First-principles data

Calculations on Cu2FeSnTe4 [I-42m] with r2SCAN yield a shear modulus of elasticity of 22 GPa and a modulus of elasticity of 57 GPa.
With r2SCAN, we obtain for Sr2Ir3Ga9 [C2/c] a bulk modulus of 112 GPa.
Calculations on kawazulite (Bi2Te2Se) with Boltzmann equation in r2SCAN+rVV10 yield a fractional contribution of intermode tunnelling to κph at T = 300 K from the phonon Boltzmann equation in r2SCAN of 6.00 %, a highest-to-lowest directional ratio of lattice thermal conductivity κl at 300 K obtained by solving the BTE with r2SCAN force constants of 3.39, a κ_lat along the lowest-conductivity axis (T = 300 K, BTE, r²SCAN) of 0.72 W/m-K, a mean phonon Γ/ω at 300 K (r2SCAN BTE) of 3.10 % and an average lattice thermal conductivity at 300 K from the Boltzmann transport equation with r2SCAN of 1.87 W/m-K. Measurements on it find a thermal conductivity of 1.56 W/(m K) (conductivity 0.85e4 S/m).
Calculations on the Sr3Ga2O6(5 1 0) surface [Cmc21] with r2SCAN yield a surface energy of 1.02 J/m².
With r2SCAN+rVV10, we obtain for the Zr6Mn7(1 1 -1) surface [C2/m] a work function φ of 3.93 eV.
Calculations on TiGeSi [Cmcm] with r2SCAN yield a bandwidth of hyperbolic dispersion of 0.00 eV, a CIE 1976 a,b chroma of 1, a CIELAB lightness of 76.7, a color coordinate a* of 1, a color coordinate b* of 0.0 and a smallest principal value of ħω_p of 2.00 eV.
Calculations on MnFeCo6 [P4/mmm] with r2SCAN yield a largest site-resolved magnetic moment of 3.39 Bohr magnetons, a μ_0M_s of 2.28 T, an absolute DOS spin polarization at EF of 68 % and an E(lowest non-FM order) − E(FM) of 136 meV per magnetic atom.
With r2SCAN, we obtain for MgPd3Sn [Cmcm] a formation energy per atom of -0.61 eV atom⁻¹.
Calculations on ordered Mg0.75Cd0.25Se [Pmn21] with G0W0 with spin-orbit coupling yield a computed energy band gap of 3.71 eV.
Calculations on La4As3S [Cmmm] with phonons alone in r2SCAN, at 300 K yield a r2SCAN electron mean free path at 300 K, including any spin-orbit correction of 12.6 nm and a ρph(300 K) from r2SCAN with any SOC correction of 24.52 μΩ-cm.
With HSE06, we obtain for AgGe3Te4 [Pm] a phonon MFP at 50% of cumulative κL at 300 K from the HSE06 Boltzmann transport equation of 2.3 nm and a four-phonon scattering fraction for heat-carrying phonons at 300 K (BTE, HSE06) of 18.7 %.
Calculations on PrScO3 [Pnma] with r2SCAN+rVV10 yield a formation energy per atom of -3.85 eV atom⁻¹.
With r2SCAN, we obtain for the Sc2Mg3Ni2(0 1 0) surface [Cmmm] (treated as non-magnetic) a surface energy of 0.87 J/m².
With r2SCAN, we obtain for Ti4SiN2 [Cmcm] a London magnetic penetration depth of the defect-free crystal (r2SCAN plus any SOC correction) of 77 nm, a clean-limit coherence length (r2SCAN, with any SOC correction) of 483 nm, a λep⟨(ħω)²⟩ in r²SCAN, including any correction for spin–orbit coupling of 600 meV², an α²F-weighted log-average phonon energy from r2SCAN, including any correction for SOC of 31.2 meV and a clean-limit depairing current density of 3.5 MA/cm².
Calculations on AlSiCN [Pmc21] with r2SCAN yield a volume of 10.4 Å3/atom.
With r2SCAN, we obtain for the (0001) surface of La3BiO6 [R-3] (remark: may be polar) a surface energy of 0.80 J/m².
Calculations on ScInS3 [Cmc21] (wavelength: 1550) with at 1550 nm, r2SCAN carried to HSE06's gap by Miller's rule yield a maximum phase-matched effective nonlinear coefficient at 1550 nm of 10.68 pm/V, a phase-matched figure of merit d_eff²/n³ at 1550 nm of 7.42 pm²/V², a powder SHG coefficient at 1550 nm of 9.45 pm/V and a largest nonlinear optical coefficient d at 1550 nm with all waves polarised in the same direction of 13.47 pm/V.
With PBEsol, we obtain for MgCuSn [F-43m] (wavelength: 633, thickness: 10) a smallest principal value of ħω_p of 7.06 eV, an intermediate-to-maximum principal plasma frequency ratio of 1, an energy width ΔE of the transparent range above the lowest plasmon resonance of 0.00 eV, a reflectivity at 633 nm of 20 %, a quasi-static Q_LSPR (−ε1/ε2) at 633 nm of 0.00 and a CIELAB lightness of 68.
Calculations on the (110) surface of Tl3VSe4 [I-43m] with r2SCAN+rVV10 (remark: may be polar) yield a surface energy of 0.57 J/m².
Calculations on trirutile CuTa2O6 with r2SCAN yield a formation energy per atom of -2.53 eV atom⁻¹.
With r2SCAN, we obtain for the pyrochlore Sm2Zr2O7(2 1 1) surface a surface energy of 1.78 J/m².
Calculations on tetragonal SiS2 (temperature: 300) with Boltzmann equation in the hybrid HSE06 yield an average κL at 300 K (HSE06, BTE) of 13.85 W/m-K, a κL along the lowest-κ direction at 300 K (HSE06, BTE) of 13.12 W/m-K, a κL anisotropy (max/min) at 300 K from the HSE06 phonon BTE of 1.17 and a HSE06-BTE average phonon linewidth normalized by frequency at 300 K of 0.57 %.
With r2SCAN, we obtain for ThCoC2 [Amm2] a mass density of 9.96 g cm⁻³, an E_compound − E_competing phases of -35 meV per atom, a cohesive energy of the solid of 6.80 eV atom⁻¹ and a DOS at EF of 0.48 per eV per atom.
With rev-vdW-DF2, we obtain for ordered Hf0.5Zr0.5S3 [Pm] a volume of 20.6 Å3/atom.